Calculated properties

crystal; space group; system; functional; remark; strain energy [meV/atom]; tension-positive uniaxial stress [GPa]
WNb₂VO₈; Pm, monoclinic; +1.5% uniaxial strain along [100]; PET-OMat-S (machine-learned potential); doubtful: it relaxed to a cell whose proportions differ from the given one's by over 8%; 0.940; 1.703